[GGA-PBE] AlGaSiO5 [Pc, #7]: average distance from Si to its 4 nearest neighbors = 1.651 Å
[GGA-PBE] orthorhombic BaSi2 [Pnma], neutral Si interstitial, 24-atom cell: maximum atomic displacement in the host lattice = 0.718 Å
[DFT-LDA] beta-germanium nitride [P6_3/m, #176], neutral copper interstitial (Cu(i)), in the nitrogen-rich limit, using a cell of 28 atoms (remark: doubtful: it includes the strain energy of another functional's geometry): ΔE_f = 3.15 eV
[r2SCAN meta-GGA] Mo6Fe7 mu phase: density of states N(E) averaged over approximately E_F ± 0.4 eV = 0.945 states/eV per atom, DOS spin polarization near E_F = -0.88 %, highest spin moment of any atom = 2.736 Bohr magnetons
[r2SCAN meta-GGA] Cu3Se2 [Cm, #8], neutral copper vacancy defect (VCu) (7-fold site), in the copper-rich limit, using a cell of 30 atoms: ΔE_f = 0.47 eV
[r2SCAN meta-GGA] ZrCuTlN2 [P-4m2, #115]: calculated energy of the lowest unoccupied state relative to the highest occupied state = 0.000 eV
[GGA-PBE] Sn2AuNi [P-3m1, #164]: density of states N(E) averaged over approximately E_F ± 0.2 eV = 0.477 states/eV per atom, avg. Fermi velocity v_F = 7.092 10⁵ m/s
[GGA-PBE] Ga3Al5PAs7 [Cm, #8]: V/N = 23.3 A^3/atom
[r2SCAN meta-GGA] hexagonal sodium phosphide [P6_3/mmc, #194], (0001) surface plane, film thickness 8.8 Å: calculated smallest valence-to-conduction band gap at the same k-point = 0.912 eV
[DFT-LDA] MoTi3CN [Imm2, #44], (010) surface plane, film thickness 8.4 Å: calculated band-gap energy = 0.00 eV
[r2SCAN meta-GGA] magnesium tin nitride [P-6m2, #187]: density of states N(E) averaged over approximately E_F ± 0.4 eV = 0.031 states/eV per atom
[PW91] InGa3N4 [P3m1], Mn substituting for Ga (site 2 of 3), 16.7% Mn: total magnetic moment per cell = 3.978 Bohr magnetons, highest spin moment of any atom = 3.905 Bohr magnetons
[HSE06 hybrid DFT] Ge2As2O [Cmc2_1, #36]: calculated band-gap energy = 1.12 eV
[GGA-PBEsol] copper chromium disulfide [R3m, #160], arsenic at the sulfur position (AsS) (4-fold site), 1 of 14 replaced: energy of substitution = 1.73 eV
[GGA-PBEsol] GeSi2N4 [Cc, #9], neutral nitrogen vacancy defect (VN) (site 2 of 4), 28-atom simulation cell, with respect to the elemental phases: ΔE_f = 4.25 eV
[HSEsol] SnSi4C5 [R3m, #160], neutral hydrogen interstitial (H(i)), supercell size: 30 atoms: calculated widest gap in the density of states around E_F = 1.546 eV, calculated energy of the lowest unoccupied state relative to the highest occupied state = 0.000 eV
[GGA-PBEsol] YLaGeO5 [Pc, #7], neutral hydrogen interstitial (H(i)), supercell size: 32 atoms: total magnetic moment per cell = 1 Bohr magnetons, highest spin moment of any atom = 0.118 Bohr magnetons
[PET-MAD-S 1.6 (machine-learned potential)] Mg3CdSeS3 [Pmm2, #25]: elastic Debye temperature θ_D = 289.2 K
[GGA-PBE] GaInS3 [R32, #155]: V/N = 20.8 A^3/atom
[GGA-PBEsol] indium nitride, (11-20) surface plane, film thickness 8.8 Å: ionisation energy = 5.39 eV
[PET-OMat-S (machine-learned potential)] CoIn2Na3O6 [C2/m, #12]: S-wave velocity of the polycrystalline material = 3.368 km/s, elastic Debye temperature θ_D = 486.6 K
[GGA-PBEsol] TiZrBa2O6 [Pmm2, #25]: cell length a = 4.091 Å, length of lattice vector b = 8.085 Å, lattice parameter c = 4.149 Å
[GGA-PBEsol] NaCuSe [P4/nmm], Co substituting for Cu, 1 in 8: total magnetic moment per cell = 2.074 Bohr magnetons, highest spin moment of any atom = 1.578 Bohr magnetons
[GGA-PBE] cubic palladium diselenide, (110) surface plane, film thickness 8.8 Å: surface energy per unit area = 0.48 J/m^2